Task: estimate the DFT-r2SCAN result for the cubic intermetallic V3Sn (100) surface in Pm-3n.
Answer: WF 4.02 eV

Task: estimate the DFT-r2SCAN result for the (211) surface of Ti2Si in I4/mcm.
Answer: WF 4.21 eV

Q: What does DFT-r2SCAN give for the tetragonal intermetallic Mn2NiCu (112) surface in I4/mmm?
A: The WF is 4.62 eV.

Q: What does DFT-PBEsol give for the orthorhombic Ti3BO (130) surface in Cmcm?
A: The WF is 3.83 eV.

Q: What does DFT-r2SCAN give for the (0001) facet of hexagonal aluminum tungsten nitride (Al2W3N6) in P6322?
A: The WF is 4.28 eV.

Q: What does r²SCAN+rVV10 give for the orthorhombic intermetallic NaZnBi (201) surface in Pnma?
A: The WF is 3.38 eV.

Task: estimate the DFT-r2SCAN result for the (001) facet of orthorhombic tungsten tetraboride (WB4) in Immm.
Answer: WF 5.22 eV

Q: What does DFT-r2SCAN give for the (210) surface of TiFeCoSi in F-43m?
A: The WF is 4.09 eV.